Computed values

We ran RPBE on the (11-3) surface of LaPd3Sb2 (C2/m) (remark: on (11−3)) and found that its barrier to splitting gaseous O2 in RPBE is 0.00 eV.